DFT results

Task: estimate the PBEsol result for NaGaSiGeO6 (C2, no. 5).
Answer: formation energy referenced to the C2/c phases of NaGaSi2O6 and NaGaGe2O6 3.635 meV atom⁻¹

Q: What does PBE give for Na2Ga2SiGe3O12 (P1, no. 1) (remark: doubtful: it includes the strain energy of another functional's geometry)?
A: The formation energy referenced to the C2/c phases of NaGaSi2O6 and NaGaGe2O6 is 3.877 meV atom⁻¹.